RPBE//rev-vdW-DF2 gives AlF(ads) → Al(ads) + F(ads) on Ni$_{2}$Al$_{3}$(10$\bar{1}$1) (Al termination) a forward activation barrier from the adsorbed reactant of 0.82 eV and an E$_{TS}$ − E(gas-phase reactant) of -1.15 eV.